Simulation summary

* missing O atom near the interface of a SiO2 film on Si(001), 0.0 Å into the Si from interface 1, total charge 0, reaction: Si-Si + H2 → Si-H + H-Si: HISS (remark: one path at one site in one model; the reactants have a lower arrangement; not checked against measurements) barrier for the forward reaction 1.64 eV
* a C dangling bond (backed by three Si) near the interface of SiO2 on the polar faces of 4H-SiC, 0.8 Å into the 4H-SiC from interface 2, the C face, (000-1), of 4H-SiC against SiO2, total charge 0, reaction: among the atoms of C• + HCl, a step that breaks Cl-H and forms Si-Cl and O-H: HSE06 (remark: one path at one site in one model; a more direct path may be much lower; not checked against measurements) barrier for the forward reaction 1.60 eV, Ea,rev 0.32 eV
* V_O defect in the interface region of a-SiO2 on a-InGaZnO4, 6.3 Å into the amorphous InGaZnO4 from interface 2, total charge +1, reaction: H in the O vacancy → the vacancy + H on a nearby anion: r²SCAN (remark: one path at one site in one model; not checked against measurements) barrier for the forward reaction 1.39 eV, Ea,rev 0.72 eV, reaction energy ΔEr (EFS − EIS) 0.67 eV
* O dangling bond (backed by one Si) near the interface of SiO2 on Si0.75Ge0.25(001) strained to Si, 5.3 Å into the amorphous SiO2 from interface 1, total charge 0, reaction: O-H → bare O + H on a nearby anion: r²SCAN (remark: one path at one site in one model; not checked against measurements) barrier for the forward reaction 2.89 eV, Ea,rev 0.45 eV, reaction energy ΔEr (EFS − EIS) 2.44 eV
* Si(110) topped by SiO2 and then HfO2, Si dangling bond (backed by three Si, a centre of the Pb family) near the interface, 0.7 Å into the Si from interface 1, the upper (110) face of Si against SiO2, total charge 0, reaction: Si• + H2 → Si-H + H: RPBE (remark: one path at one site in one model; a doubtful saddle; no saddle lies above both ends; the same calculation in HSE06 missed its lab check) barrier for the forward reaction 1.12 eV
* near-interface Si dangling-bond defect (two Ge neighbors, one O neighbor) in HfO2/SiO2/strained Si0.75Ge0.25(001) (lattice-matched in plane to Si), 0.4 Å into the Si0.75Ge0.25 from interface 4, the lower (001) face of Si0.75Ge0.25 against SiO2, total charge 0, reaction: Si-H + HF → Si-F + H2: r2SCAN+rVV10 (remark: one path at one site in one model; not checked against measurements) barrier for the forward reaction 1.95 eV
* V_O defect in the interface region of a-HfO2 on a-In3GaZn2O8, 1.2 Å into the amorphous In3GaZn2O8 from interface 1, total charge 0, reaction: the O vacancy + H2 → 2 H on its cations: r²SCAN (remark: one path at one site in one model; not checked against measurements) barrier for the forward reaction 1.17 eV, Ea,rev 1.56 eV, reaction energy ΔEr (EFS − EIS) -0.39 eV